Calculated properties

crystal; space group; case; functional; remark; result
ordered CdS₀.₅Se₀.₅; R3m; -; AFQMC; -; E_coh per atom 2.741 eV/atom
KAlTe2; C2; -; GGA-PBEsol; -; calculated bandgap 2.17 eV
CuV; P4/mmm; -; GGA-PBEsol; -; average volume per atom 12.2 Å³ per atom
Hg₃S₂Se; Imm2; -; SCAN; doubtful: it includes the strain energy of another functional's geometry; formation enthalpy -0.17 eV/atom
A15 Cr₃Pt; Pm-3n; pressure: 1.5 GPa; r2SCAN+SOC; -; density of electronic states g(E) within roughly 0.2 eV on either side of the Fermi level 1.412 states/eV per atom
AgCu; R-3m; -; HSE06; -; "density of electronic states g(E) within roughly 0.2 eV on either side of the Fermi level 0.243 states/eV per atom; average Fermi velocity 14.60 10⁵ m/s; modulus of rigidity (Hill average) 32.51 GPa; polycrystalline Young's modulus (Hill) 88.17 GPa; elastic stiffness coefficient c11 151.1 GPa; elastic stiffness coefficient c12 77.63 GPa"
C₃SiSn₂; Imm2; -; PET-OMAD-S (machine-learned potential); -; average volume per atom 13.8 Å³ per atom
Ga₃InPSb₃; P3m1; -; r²SCAN; -; formation enthalpy -0.19 eV/atom
TaTi₂W₃; P4/mmm; -; HSE06; -; average volume per atom 16.1 Å³ per atom
ordered GaSe₀.₅S₀.₅; R3m; -0.5% uniaxial strain parallel to [1-100]; r2SCAN+D3(BJ); -; "a-axis length 3.656 Å; c-axis length 47.42 Å; density ρ 4.532 g/cc; ⟨dNN⟩ 2.387 Å; d_min(Ga–first shell) 2.348 Å; longest Ga bond length in the first coordination shell 2.438 Å"
ordered Rb₀.₅Li₀.₅Br; Immm; under uniaxial strain of +1.5% in the [100] direction, other dimensions fixed; WC; -; calculated minimum vertical band gap 4.100 eV
ordered Ga₀.₂₅Al₀.₇₅; C2/m; -; r²SCAN; -; calculated bandgap 0.00 eV